Computed values

Co3GaY2 (P63/mmc) by r2SCAN meta-GGA => largest atomic moment 1.76 μB, magnetisation 0.47 T, size of the spin polarisation at Fermi level 57 %, lead of parallel spins over the best other order 7 meV per magnetic atom
C2NZr6 (C2/m) by r2SCAN meta-GGA => density 6.37 g/cm³, energy above competing phases 49 meV/atom, cohesive energy 6.94 eV/atom, states at Fermi level 0.74 per eV per atom
layered perovskite MoO4Sr2(001) surface (I4/mmm) by r2SCAN meta-GGA (remark: on (001), next to O and Sr) => energy of H2's fragments side by side in r2SCAN -0.16 eV
AsCl3Cs4 (P21) by r2SCAN+rVV10 => bulk modulus 14 GPa